Calculated properties

Compound & System & Theory & Remark & Reaction energy ΔE for host + Zn(s) → Zn-substituted host + Si(s) [eV] & ΔE$_{seg}$ (this site minus the equivalent site at 5.1 Å depth) [eV] \\
\hline
C49-TiSi$_{2}$(021), Si-terminated, with one Si at 0.3 Å depth replaced by Zn & axes a < c < b & rev-vdW-DF2 & this method missed its lab check on pure metals; the real surface would probably be partly covered by its own adatoms & 0.41 & -0.12 \\